| compound | space group | case | theory | remark | result |
|---|---|---|---|---|---|
| FeGdSb3 | Pbcm | - | r²SCAN | - | density 7.98 g/cm³; energy above competing phases 58 meV/atom; cohesive energy 3.75 eV/atom; states at Fermi level 0.37 per eV per atom |
| CoNiScSn(111) | F-43m | - | r²SCAN | - | surface energy 1.85 J/m² |
| Ho2NiSi | P21/m | - | r²SCAN | - | formation energy -0.69 eV per atom |
| ordered In0.5Al0.5N | Pna21 | - | G0W0 from HSE06 | - | excess of the least direct gap over the band gap by G0W0 from HSE06 0.00 eV |
| Be2H8Rb2Sr | R-3m | - | HSE06 | - | calculated band gap 5.43 eV |
| AlDy2Ni2 | Immm | - | r²SCAN | - | shear modulus 38 GPa; Young's modulus 102 GPa |
| ordered CdSe0.2S0.8(11-20) | R3m | - | r2SCAN+rVV10 | - | ionization energy 6.15 eV |
| Bi2Li3Tb | P-3m1 | - | r²SCAN | - | density 7.28 g/cm³; states at Fermi level 0.02 per eV per atom |
| CaMo2O4 | Fd-3m | - | r2SCAN+U+rVV10 | - | bulk modulus 151 GPa |
| ThRu2Ge2 | I4/mmm | - | r²SCAN | - | magnetic moment 0.00 μB per atom |
| SbPO4 | P21/m | - | HSE06+D3 | - | magnetic moment 0.00 μB per atom |
| AlCl6Cr | C2 | - | r²SCAN | the magnetic order is undecided | largest atomic moment 2.69 μB; magnetisation 0.19 T; lead of parallel spins over the best other order 0.0 meV per magnetic atom |
| Be2Si2As3P | C2 | (210) surface | r²SCAN | - | surface energy 1.10 J/m² |
| Al3O6V | R3 | double counting: following, bands: pbesol, kelvin: 600 | PBEsol+DMFT at 600 K | - | magnetic ions' share of the states at the poorer edge of the gap by DMFT, taken as 0 if there is no gap or a wide band sets it 87 % |
| ordered Sr0.2Ca0.8O | C2/m | - | HSE06 | - | calculated least direct gap 5.48 eV |
| BaCa2O3 | P-3m1 | - | diffusion Monte Carlo on cohesion (with LDA's fixed nodes) | - | cohesive energy by diffusion Monte Carlo 5.33 eV per atom |